Simulation summary

Q: What does PBE give for a (100) surface slab of Nb₂Mo₃ (about 13 Å thick ({211} on the underlying cubic axes), with Ta for the outermost Mo)?
A: The average nearest-neighbor distance is 2.704 Å, the separation of the outermost nuclei along the surface normal is 11.62 Å and the nearest-neighbour separation between a substitutional atom and the host film is 2.645 Å.

Task: estimate the rev-vdW-DF2 result for a sheet of PbBr2 (Cmce) (1 layer).
Answer: ionization potential (IP) 7.2 eV